r²SCAN run on Rb2CsNbO4 [I-42m], +3% shear strain between [001] and [100] (remark: doubtful) finished: directional harmonic mean hole mass ⟨1/m_h*⟩⁻¹ = 2.985 m_e
OFR2 run on C3H3BrO2 [Cmc21], at 2 GPa finished: directional harmonic mean hole mass ⟨1/m_h*⟩⁻¹ = 4.040 m_e, median energy of optical transitions = 8.220 eV
r²SCAN run on Pb2ZrHfO6 [No. 99] finished: directional harmonic mean hole mass ⟨1/m_h*⟩⁻¹ = 0.608 m_e
GGA-PBEsol run on Cu2InAlS2Se2 [No. 1], pressure: 6 GPa finished: directional harmonic mean hole mass ⟨1/m_h*⟩⁻¹ = 0.409 m_e
r²SCAN run on MoWO6 [No. 99] (remark: doubtful) finished: directional harmonic mean hole mass ⟨1/m_h*⟩⁻¹ = 1.598 m_e
GGA-PBEsol run on AsNO [No. 24], keeping the PNO lattice finished: directional harmonic mean hole mass ⟨1/m_h*⟩⁻¹ = 1.673 m_e, modulus of rigidity (Hill average) = 22.03 GPa, isotropic Young's modulus in the Voigt–Reuss–Hill (VRH) scheme = 60.01 GPa, ν (Hill average) = 0.362, polycrystalline longitudinal sound velocity = 4.697 km s⁻¹
GGA-PBEsol run on Y2S2Se [No. 71] (remark: doubtful) finished: directional harmonic mean hole mass ⟨1/m_h*⟩⁻¹ = 0.636 m_e
GGA-PBEsol run on Cu2HgSiS4 [No. 121], pressure: 4 GPa finished: directional harmonic mean hole mass ⟨1/m_h*⟩⁻¹ = 0.393 m_e
v2-sregTM run on K2CP2 [No. 139] finished: directional harmonic mean hole mass ⟨1/m_h*⟩⁻¹ = 0.930 m_e
GGA-PBEsol run on Hf2PtNiSi2 [No. 160] finished: directional harmonic mean hole mass ⟨1/m_h*⟩⁻¹ = 0.712 m_e
GGA-PBEsol run on B3 MgTe finished: directional harmonic mean hole mass ⟨1/m_h*⟩⁻¹ = 0.405 m_e, modulus of rigidity (Hill average) = 11.61 GPa, isotropic Young's modulus in the Voigt–Reuss–Hill (VRH) scheme = 31.49 GPa, C11 = 45.80 GPa, C12 = 31.96 GPa
mBEEF run on AcCuTeO6 [No. 149] (remark: doubtful) finished: directional harmonic mean hole mass ⟨1/m_h*⟩⁻¹ = 5.308 m_e
GGA-PBEsol run on Al3Ga3P2As4 [No. 156] finished: directional harmonic mean hole mass ⟨1/m_h*⟩⁻¹ = 0.203 m_e
GGA-PBEsol run on CaF2 [No. 225], +1.5% isotropic strain within the (110) plane finished: directional harmonic mean hole mass ⟨1/m_h*⟩⁻¹ = 1.926 m_e, total energy per atom referenced to zero strain = 2.636 meV atom⁻¹, ⟨σ_∥⟩ (tension positive) = 2.085 GPa
r²SCAN run on SrNb6O16 [No. 38] finished: directional harmonic mean hole mass ⟨1/m_h*⟩⁻¹ = 2.533 m_e
GAM run on Cs2Li2ZrSe4 [No. 21] finished: directional harmonic mean hole mass ⟨1/m_h*⟩⁻¹ = 1.233 m_e
r2SCAN+rVV10 run on C6H9N5Pd [No. 2], pressure: 2 GPa (remark: doubtful) finished: directional harmonic mean hole mass ⟨1/m_h*⟩⁻¹ = 2.996 m_e
GGA-PBEsol run on CuZn2AlTe4 [Ama2] finished: directional harmonic mean hole mass ⟨1/m_h*⟩⁻¹ = 0.207 m_e, energy per atom referenced to the I-42m atomic arrangement = 12.03 meV atom⁻¹
GGA-PBEsol run on ZrTiO4 [No. 47], -2.4% axial strain in the [010] direction finished: directional harmonic mean hole mass ⟨1/m_h*⟩⁻¹ = 2.053 m_e, total energy per atom referenced to zero strain = 8.692 meV atom⁻¹, uniaxial normal stress (compression negative) = -9.806 GPa
GAM run on CsBe2I5 [No. 5] (remark: doubtful) finished: directional harmonic mean hole mass ⟨1/m_h*⟩⁻¹ = 1.051 m_e
mBEEF run on ZnH12TeO9 [R3], at 3 GPa (remark: doubtful) finished: directional harmonic mean hole mass ⟨1/m_h*⟩⁻¹ = 3.793 m_e
GGA-PBEsol run on rhombohedral BiFeO3 finished: directional harmonic mean hole mass ⟨1/m_h*⟩⁻¹ = 2.933 m_e, highest spin magnetic moment among all atomic sites = 3.521 μ_B; vs measured: ordered moment 3.7 μB (perovskite, for Fe, neutron diffraction)
r²SCAN run on LuBi3Mo4N12 [C2] finished: directional harmonic mean hole mass ⟨1/m_h*⟩⁻¹ = 0.968 m_e
r²SCAN run on K2CdSiTe4 [No. 42], +0.75% isotropic strain within the (010) plane finished: directional harmonic mean hole mass ⟨1/m_h*⟩⁻¹ = 0.648 m_e, total energy per atom referenced to zero strain = 0.530 meV atom⁻¹, ⟨σ_∥⟩ (tension positive) = 0.328 GPa
EV93 run on La4SiGeBr4 [P2/m], +2.4% shear strain between [100] and [010] (remark: doubtful) finished: directional harmonic mean hole mass ⟨1/m_h*⟩⁻¹ = 1.000 m_e
r2SCAN+rVV10 run on W4SeTe7 [No. 6], uniaxial strain ∥ [100]: +2.4%, transverse dimensions constant finished: directional harmonic mean hole mass ⟨1/m_h*⟩⁻¹ = 1.143 m_e, uniaxial normal stress (compression negative) = 3.190 GPa
GGA-PBEsol run on PbZnS2O8 [No. 147], keeping the BaZnS2O8 lattice (remark: doubtful) finished: directional harmonic mean hole mass ⟨1/m_h*⟩⁻¹ = 2.299 m_e
r²SCAN run on Pb2ZrSnO6 [No. 99] finished: directional harmonic mean hole mass ⟨1/m_h*⟩⁻¹ = 1.005 m_e
GGA-PBEsol run on Ba2Y2O4IBr [No. 99] (remark: doubtful: two programs disagree under PBEsol) finished: directional harmonic mean hole mass ⟨1/m_h*⟩⁻¹ = 2.163 m_e
r²SCAN run on HfZrSn2S8 [No. 12], -1.2% isotropic strain within the (001) plane finished: directional harmonic mean hole mass ⟨1/m_h*⟩⁻¹ = 0.697 m_e, total energy per atom referenced to zero strain = 2.373 meV atom⁻¹, ⟨σ_∥⟩ (tension positive) = -1.301 GPa
r²SCAN run on delafossite LaCuO2, +3% isotropic strain within the (11-20) plane (remark: doubtful) finished: directional harmonic mean hole mass ⟨1/m_h*⟩⁻¹ = 2.322 m_e
vdW-DF run on ScSF [No. 59] (remark: doubtful) finished: directional harmonic mean hole mass ⟨1/m_h*⟩⁻¹ = 0.619 m_e